[r²SCAN] InN (No. 186), Frank–Shockley partial, b = 1/6⟨2-203⟩, ξ = ⟨11-20⟩, SF plane (0001), best core geometry from the search, dipole configuration under periodic boundary conditions, core spacing 15 Å (remark: not checked against measurements): minimum relative change in atomic Voronoi volume at the In core, relative to bulk = -7.3 %, maximum change in atomic Voronoi volume relative to bulk at the In core = 17.3 %
[r²SCAN] GaP (No. 216), Frank partial of interstitial type, 1/3⟨111⟩ partial dislocation, line along ⟨110⟩, fault in the (111) plane, core configuration of lowest energy found, periodic dipoles with 19 Å between cores (remark: not checked against measurements): minimum relative change in atomic Voronoi volume at the Ga core, relative to bulk = -10.4 %, maximum change in atomic Voronoi volume relative to bulk at the Ga core = 12.1 %
[PBEsol] Al (No. 225), 1/2⟨110⟩ 60° dislocation, b = 1/2⟨110⟩, line direction ⟨110⟩, slip plane (111), periodic dislocation dipole, core separation 24 Å (remark: not checked against measurements): minimum relative change in atomic Voronoi volume at the dislocation core, relative to bulk = -2.6 %, maximum change in atomic Voronoi volume relative to bulk at the dislocation core = 8.2 %, edge-component core width (25%–75% of the slip) = 8.9 Å